a vacuum-separated Hf₀.₅Zr₀.₅O₂ (100) slab containing 6 cation planes and constructed from the non-centrosymmetric orthorhombic structure (space group Pca2_1) (polar axis c, Hf and Zr in alternate planes, 1×2 cell, bare, doped with 1 Y for Hf and 1 interstitial H per 51 Å² cell, dopants in the middle layers) was studied in r²SCAN+rVV10 (remark: not checked against measurements; the doped film is only metastable), where its average effective coordination number of Y equals 6.7, its average bond length d_avg at the Y site equals 2.274 Å, its mean net atomic charge of Y from Bader analysis equals 2.25 e, its minimum Y–H distance equals 2.59 Å and its bond-vector change averaged over bonds far from the dopants equals 0.05 Å.
Within r²SCAN+rVV10, a vacuum-separated ZrO₂ (100) slab containing 6 cation planes and constructed from the non-centrosymmetric orthorhombic structure (space group Pca2_1) (c is the polar axis, 1×2 cell, bare, 1 Y substituting Zr plus 1 interstitial H atom(s) per 51 Å² cell, in the outermost cation layer) (remark: not checked against measurements; the doped film is only metastable) is found to have an average effective coordination number of Y of 4.2, an average bond length d_avg at the Y site of 2.182 Å, a mean net atomic charge of Y from Bader analysis of 2.24 e, a minimum Y–H distance of 3.01 Å and a bond-vector change averaged over bonds far from the dopants of 0.01 Å.